Simulation summary

tetragonal Ag₂MgSe₄Si (I4̄); strained cells' levels (r²SCAN, without spin-orbit coupling); conduction-band deformation potential 4.6 eV
NiUO4 (Imma), (001) surface; r²SCAN+U; ionization potential 6.84 eV
tetragonal PtTi₂ (I4/mmm); r²SCAN, quasi-harmonic to first order; direction-averaged linear expansion coefficient αL(300 K) computed with the r2SCAN functional 10.0 ppm/K; r2SCAN average linear TEC in the range 300–1000 K 10.5 ppm/K; r2SCAN-calculated mean Grüneisen constant at 300 K 2.07; αV BT (300 K, r²SCAN) 5.09 MPa/K
tetragonal AgCa₂F₈La (I4/mmm); r²SCAN+rVV10; bulk modulus K 87 GPa
MnVO4 (Cmcm); r²SCAN+U+rVV10; maximum local magnetic moment 3.35 Bohr magnetons; μ0M 0.00 T; energy advantage of parallel spin alignment over the best alternative arrangement -42 meV per magnetic atom
hexagonal GeLi₈O₆ (P6₃cm), wavelength: 193, thickness: 2000, diameter: 50, bias: 3, gap: HSE06, bands: semilocal, shift: 0.75; AMSET (on r²SCAN's bands) (remark: with an input set by hand); electron mobility in the photodiode 68.9 cm²/Vs; mobility μp of holes in the photodiode material 2.1 cm²/Vs
tetragonal Be₄CdTe₅ (I4̄), temperature: 900, bands: hse06, doping: 19; Boltzmann transport at a constant relaxation time (r²SCAN's bands fitted to HSE06's, with spin-orbit coupling); thermoelectric power from the band structure alone for 10¹⁹ holes/cm³ at 900 K 408 uV/K; m*_cond (10¹⁹ holes/cm³, 900 K) 0.51 m_0; Fermi surface complexity factor at a hole concentration of 10¹⁹ cm⁻³ and 900 K 1.9; p-type PF_max (900 K, τ = 10 fs) 31.0 μW/(cm K²); maximum p-type power factor along the best axis at 900 K (τ = 10 fs) 31.4 μW/(cm K²); p-type PF_best/PF_worst at 900 K and the optimal doping for the best axis 1.0
monoclinic Ba₃Ga₃N₅ (C2/c); HSE06 hybrid DFT; theoretical bandgap 2.55 eV
monoclinic BBrMg₂N₂ (2 2 1̄) (C2/c); r2SCAN meta-GGA; surface energy σ 0.69 J/m²
tetragonal Ga₄GeSb₂Se (I4̄), temperature: 600, bands: hse06, carriers: electrons, doping: 19; AMSET without the carriers' screening of phonons (r²SCAN's bands fitted to HSE06's, with spin-orbit coupling); relative contribution of polar optical phonons to electron scattering in the pure crystal at 600 K 84 %; electron POP scattering rate at 600 K (undoped crystal) 15.7 per ps; Seebeck coefficient calculated with AMSET at 600 K and an electron concentration of 10¹⁹ cm⁻³ -225 uV/K
rhombohedral Co₆Ga₃GeMn₆ (R3m); DFT (PBEsol); phonon contribution to the resistivity at T = 300 K along the best-conducting axis 44.22 micro-ohm cm
triclinic BLaN₂ (P1̄); r2SCAN meta-GGA; crystallographic density Dx 5.78 g/cm³; ΔE vs. competing phases -12 meV atom⁻¹; cohesive energy per atom 6.49 eV atom⁻¹
Sn5SbTe4 (R-3m); r²SCAN+rVV10; hyperbolic window width ΔE 0.00 eV; chroma √(a*² + b*²) 5; lightness L* 88.5; a* (+ red, − green) 4; yellowness (b*) -2; lowest of the three principal plasma energies 3.61 eV
orthorhombic AuK₃Sn₄ (1 1 0) (Pmmn); r²SCAN+rVV10 (remark: may be polar); surface energy σ 0.33 J/m²
1T-zirconium disulphide; PBEsol, with HSE06's band energies; weighted electron mobility μ(m*_DOS/me)^(3/2) 89 cm²/Vs; electron mobility μn parallel to c (tetragonal, trigonal or hexagonal symmetry) 13 cm²/Vs
tetragonal O₆Sn₂Ti (P4₂/mnm); r2SCAN meta-GGA; average volume per atom 11.5 A^3/atom
orthorhombic CHfZr (Imma); r2SCAN meta-GGA; crystallographic density Dx 9.20 g/cm³; ΔE vs. competing phases 11 meV atom⁻¹; cohesive energy per atom 7.31 eV atom⁻¹; DOS at EF 0.31 per eV per atom
hexagonal IO₆PbRb (P6₃22); HSE06 hybrid DFT; theoretical minimum vertical gap between the valence and conduction bands 3.30 eV; theoretical fundamental gap including spin–orbit effects 3.17 eV; crystallographic density Dx 5.29 g/cm³; ΔE vs. competing phases 29 meV atom⁻¹
Gd2PdAs2 (P63/mmc); r2SCAN meta-GGA; crystallographic density Dx 8.37 g/cm³; ΔE vs. competing phases 9 meV atom⁻¹; cohesive energy per atom 5.03 eV atom⁻¹; DOS at EF 0.23 per eV per atom
hexagonal antiperovskite Ba₃NSb, temperature: 300, mass of: Sb, mass: 209.0; Boltzmann equation in r²SCAN+rVV10, with Sb's mass set to 209; relative coherence contribution to the lattice thermal conductivity at 300 K (BTE, r2SCAN, one element's mass changed) 9.05 %; four-phonon contribution to the total scattering rate of heat-carrying phonons at 300 K with one element's mass modified (BTE, r2SCAN) 16.9 %; phonon MFP at 50% κL accumulation at 300 K from the r2SCAN BTE with the atomic mass of one element modified 6.1 nm; r2SCAN phonon thermal conductivity in the a direction at 300 K from Boltzmann transport theory with one element's mass artificially altered 0.80 W/(m·K); κL along b at 300 K (r2SCAN, phonon BTE, modified mass for one element) 0.80 W/(m·K); κL along c at 300 K (r2SCAN BTE, mass of one atomic species changed) 2.55 W/(m·K)
monoclinic MgNa₂O₈Si₃ (P2₁); HSE06 hybrid DFT; theoretical minimum vertical gap between the valence and conduction bands 6.24 eV; crystallographic density Dx 2.58 g/cm³; ΔE vs. competing phases 0 meV atom⁻¹
hexagonal GeRuSc (P6̄2m); r2SCAN meta-GGA; crystallographic density Dx 7.51 g/cm³; ΔE vs. competing phases -119 meV atom⁻¹; cohesive energy per atom 5.58 eV atom⁻¹; DOS at EF 0.28 per eV per atom
tetragonal Ba₃In₂O₆ (I4/mmm); DD-RSH-CAM with spin-orbit coupling; theoretical DD-RSH-CAM minimum direct gap minus fundamental gap 0.82 eV
Na2Au3Ge (R-3m); the Boltzmann equation for a metal (r²SCAN, scaled by Ziman's formula, with PBEsol's spin-orbit correction); phonon-limited electrical resistivity at 77 K from the Ziman formula 3.55 micro-ohm cm